Calculated properties

Calculations on triclinic C20H14F4N4O2 (space group No. 2) with r2SCAN+rVV10 shifted to the HSE06 gap yield a zero-frequency electronic refractive index of 1.76, an ε∞ of 3.11, an index of refraction at 589 nm of 1.80, a long-wavelength Δn of 0.277, a refractive-index anisotropy at 589 nm of 0.301 and a V-number of 27.
Calculations on trigonal Tl2MoF6 (space group No. 164) with r2SCAN+U shifted to the HSE06 gap yield a zero-frequency electronic refractive index of 1.82, an ε∞ of 3.31, an index of refraction at 589 nm of 1.86, a long-wavelength Δn of 0.031, a refractive-index anisotropy at 589 nm of 0.036 and a threshold energy for direct absorption of 1 per micrometer of 4.04 eV.
Calculations on monoclinic C10H12N4O4 (space group No. 4) with r2SCAN+rVV10 shifted to the HSE06 gap yield a zero-frequency electronic refractive index of 1.73, an ε∞ of 2.99, an index of refraction at 589 nm of 1.76, a long-wavelength Δn of 0.146, a refractive-index anisotropy at 589 nm of 0.165 and a V-number of 29.
Calculations on hexagonal Dy3NiGaS7 (space group No. 173) with r2SCAN shifted to the HSE06 gap yield a zero-frequency electronic refractive index of 2.50, an ε∞ of 6.25, an index of refraction at 589 nm of 2.63, a long-wavelength Δn of 0.046, a refractive-index anisotropy at 589 nm of 0.075 and a V-number of 13.
With r2SCAN shifted to the HSE06 gap, we obtain for Ba2PaIrO6 (space group Fm-3m) a zero-frequency electronic refractive index of 2.25, an ε∞ of 5.07, an index of refraction at 589 nm of 2.34, a V-number of 19, a threshold energy for direct absorption of 1 per micrometer of 3.79 eV and a theoretical E_onset − Eg of 0.64 eV.
Calculations on trigonal Mg2SnF6 (space group No. 162) with r2SCAN shifted to the HSE06 gap yield a zero-frequency electronic refractive index of 1.58, an ε∞ of 2.50, an index of refraction at 589 nm of 1.61, a long-wavelength Δn of 0.001, a refractive-index anisotropy at 589 nm of 0.000 and a V-number of 33.
Calculations on cubic NbVF6 (space group No. 225) with r2SCAN+U shifted to the HSE06 gap yield a zero-frequency electronic refractive index of 1.69, an ε∞ of 2.85, an index of refraction at 589 nm of 1.90, a threshold energy for direct absorption of 1 per micrometer of 2.67 eV, a theoretical E_onset − Eg of 0.63 eV and a threshold energy for direct absorption of 10 per micrometer of 2.71 eV.
Calculations on Cs2RbAu3 (space group P4/mmm) with r2SCAN shifted to the HSE06 gap yield a zero-frequency electronic refractive index of 2.48, an ε∞ of 6.14, an index of refraction at 589 nm of 3.11, a long-wavelength Δn of 0.031, a refractive-index anisotropy at 589 nm of 0.088 and a threshold energy for direct absorption of 1 per micrometer of 1.78 eV.
With r2SCAN+U shifted to the HSE06 gap, we obtain for trigonal potassium chromium(III) sulfate (space group No. 147) a zero-frequency electronic refractive index of 1.66, an ε∞ of 2.74, an index of refraction at 589 nm of 1.67, a long-wavelength Δn of 0.007, a refractive-index anisotropy at 589 nm of 0.007 and a V-number of 48.
With r2SCAN shifted to the HSE06 gap, we obtain for monoclinic CsRbCdSn (space group No. 11) a zero-frequency electronic refractive index of 3.17, an ε∞ of 10.0, an index of refraction at 589 nm of 3.74, a long-wavelength Δn of 0.647, a refractive-index anisotropy at 589 nm of 1.576 and a threshold energy for direct absorption of 1 per micrometer of 0.84 eV.
With r2SCAN+rVV10 shifted to the HSE06 gap, we obtain for rhombohedral Tl4ErY3S8 (space group No. 166) a zero-frequency electronic refractive index of 2.57, an ε∞ of 6.59, an index of refraction at 589 nm of 2.74, a long-wavelength Δn of 0.088, a refractive-index anisotropy at 589 nm of 0.109 and a threshold energy for direct absorption of 1 per micrometer of 3.33 eV.
Calculations on C12H10N2O4S (space group P-1) with r2SCAN+rVV10 shifted to the HSE06 gap yield a zero-frequency electronic refractive index of 1.83, an ε∞ of 3.37, an index of refraction at 589 nm of 1.91, a long-wavelength Δn of 0.257, a refractive-index anisotropy at 589 nm of 0.306 and a V-number of 13.
With r2SCAN+rVV10 shifted to the HSE06 gap, we obtain for triclinic Ba2YAlSe5 (space group No. 2) a zero-frequency electronic refractive index of 2.34, an ε∞ of 5.48, an index of refraction at 589 nm of 2.47, a long-wavelength Δn of 0.045, a refractive-index anisotropy at 589 nm of 0.054 and a threshold energy for direct absorption of 1 per micrometer of 3.30 eV.
Calculations on C6H8Ag2N4O6S (space group P-1) with r2SCAN+rVV10 shifted to the HSE06 gap yield a zero-frequency electronic refractive index of 1.83, an ε∞ of 3.34, an index of refraction at 589 nm of 1.90, a long-wavelength Δn of 0.383, a refractive-index anisotropy at 589 nm of 0.448 and a threshold energy for direct absorption of 1 per micrometer of 2.77 eV.
Calculations on Fe(SO4)2 (space group R3) with r2SCAN+U shifted to the HSE06 gap yield a zero-frequency electronic refractive index of 2.70, an ε∞ of 7.29, an index of refraction at 589 nm of 1.56, a long-wavelength Δn of 0.795, a refractive-index anisotropy at 589 nm of 0.464 and a threshold energy for direct absorption of 1 per micrometer of 0.78 eV.
Calculations on triclinic C15H10N2OS (space group No. 2) with r2SCAN+rVV10 shifted to the HSE06 gap yield a zero-frequency electronic refractive index of 1.89, an ε∞ of 3.58, an index of refraction at 589 nm of 2.00, a long-wavelength Δn of 0.481, a refractive-index anisotropy at 589 nm of 0.611 and a V-number of 8.9.
Calculations on trigonal BiGeSbO6 (space group No. 163) with r2SCAN shifted to the HSE06 gap yield a zero-frequency electronic refractive index of 2.09, an ε∞ of 4.37, an index of refraction at 589 nm of 2.15, a long-wavelength Δn of 0.002, a refractive-index anisotropy at 589 nm of 0.003 and a V-number of 26.
Calculations on tetragonal AgCr2PaO8 (space group No. 119) with r2SCAN shifted to the HSE06 gap yield a zero-frequency electronic refractive index of 2.40, an ε∞ of 5.76, an index of refraction at 589 nm of 2.62, a long-wavelength Δn of 0.013, a refractive-index anisotropy at 589 nm of 0.059 and a threshold energy for direct absorption of 1 per micrometer of 2.40 eV.
With r2SCAN+U+rVV10 shifted to the HSE06 gap, we obtain for monoclinic Na2SrMnBr8 (space group No. 10) a zero-frequency electronic refractive index of 2.56, an ε∞ of 6.56, an index of refraction at 589 nm of 1.70, a long-wavelength Δn of 0.509, a refractive-index anisotropy at 589 nm of 0.679 and a threshold energy for direct absorption of 1 per micrometer of 0.81 eV.
With r2SCAN+rVV10 shifted to the HSE06 gap, we obtain for monoclinic CdSbO2F (space group No. 11) a zero-frequency electronic refractive index of 1.99, an ε∞ of 3.97, an index of refraction at 589 nm of 2.06, a long-wavelength Δn of 0.102, a refractive-index anisotropy at 589 nm of 0.112 and a V-number of 20.
With r2SCAN shifted to the HSE06 gap, we obtain for olivine-type NaYGeO4 a zero-frequency electronic refractive index of 1.72, an ε∞ of 2.96, an index of refraction at 589 nm of 1.74, a long-wavelength Δn of 0.028, a refractive-index anisotropy at 589 nm of 0.029 and a V-number of 50.
With r2SCAN+rVV10 shifted to the HSE06 gap, we obtain for monoclinic K6Tl2Sb3 (space group No. 15) a zero-frequency electronic refractive index of 3.75, an ε∞ of 14.0, an index of refraction at 589 nm of 3.66, a long-wavelength Δn of 1.371, a refractive-index anisotropy at 589 nm of 1.221 and a threshold energy for direct absorption of 1 per micrometer of 0.59 eV.
Calculations on orthorhombic Cs2Mn3Se4 (space group No. 72) with r2SCAN+rVV10 shifted to the HSE06 gap yield a zero-frequency electronic refractive index of 2.18, an ε∞ of 4.75, an index of refraction at 589 nm of 2.29, a long-wavelength Δn of 0.071, a refractive-index anisotropy at 589 nm of 0.091 and a V-number of 15.
Calculations on cubic Ca3Al2Si3O12 (space group No. 230) with r2SCAN shifted to the HSE06 gap yield a zero-frequency electronic refractive index of 1.71, an ε∞ of 2.92, an index of refraction at 589 nm of 1.72, a V-number of 79, a threshold energy for direct absorption of 1 per micrometer of 7.60 eV and a theoretical E_onset − Eg of 0.54 eV. Experimentally, Ca3Al2Si3O12 (Ia-3d) has a refractive index of 1.734 (grossular garnet, at 589 nm).
With r2SCAN+U+rVV10 shifted to the HSE06 gap, we obtain for monoclinic MnF3·3H2O (space group No. 14) a zero-frequency electronic refractive index of 1.47, an ε∞ of 2.15, an index of refraction at 589 nm of 1.48, a long-wavelength Δn of 0.043, a refractive-index anisotropy at 589 nm of 0.050 and a V-number of 40.
With r2SCAN+rVV10 shifted to the HSE06 gap, we obtain for orthorhombic K2AgPSe4 (space group No. 70) a zero-frequency electronic refractive index of 2.20, an ε∞ of 4.82, an index of refraction at 589 nm of 2.34, a long-wavelength Δn of 0.131, a refractive-index anisotropy at 589 nm of 0.148 and a threshold energy for direct absorption of 1 per micrometer of 2.65 eV.
With r2SCAN+rVV10 shifted to the HSE06 gap, we obtain for K2LiGaSb2 (space group Ibam) a zero-frequency electronic refractive index of 2.91, an ε∞ of 8.46, an index of refraction at 589 nm of 3.57, a long-wavelength Δn of 0.313, a refractive-index anisotropy at 589 nm of 0.717 and a threshold energy for direct absorption of 1 per micrometer of 1.56 eV.
Calculations on SrOsO3 (space group C2/m) with r2SCAN shifted to the HSE06 gap yield a zero-frequency electronic refractive index of 2.36, an ε∞ of 5.58, an index of refraction at 589 nm of 2.68, a long-wavelength Δn of 0.424, a refractive-index anisotropy at 589 nm of 0.694 and a threshold energy for direct absorption of 1 per micrometer of 2.35 eV.
Calculations on tetragonal Ca3Mg2V3O12 (space group No. 142) with r2SCAN+U shifted to the HSE06 gap yield a zero-frequency electronic refractive index of 1.95, an ε∞ of 3.81, an index of refraction at 589 nm of 2.07, a long-wavelength Δn of 0.011, a refractive-index anisotropy at 589 nm of 0.070 and a threshold energy for direct absorption of 1 per micrometer of 2.15 eV.
Calculations on RbRhAs2O7 (space group P-1) with r2SCAN shifted to the HSE06 gap yield a zero-frequency electronic refractive index of 1.89, an ε∞ of 3.59, an index of refraction at 589 nm of 1.95, a long-wavelength Δn of 0.057, a refractive-index anisotropy at 589 nm of 0.065 and a V-number of 21.
Calculations on triclinic C6H6KNaO7 (space group No. 2) with r2SCAN+rVV10 shifted to the HSE06 gap yield a zero-frequency electronic refractive index of 1.56, an ε∞ of 2.45, an index of refraction at 589 nm of 1.58, a long-wavelength Δn of 0.073, a refractive-index anisotropy at 589 nm of 0.077 and a V-number of 64.
Calculations on monoclinic BaAl4Te7 (space group No. 7) with r2SCAN+rVV10 shifted to the HSE06 gap yield a zero-frequency electronic refractive index of 2.64, an ε∞ of 6.98, an index of refraction at 589 nm of 2.89, a long-wavelength Δn of 0.041, a refractive-index anisotropy at 589 nm of 0.056 and a threshold energy for direct absorption of 1 per micrometer of 2.69 eV.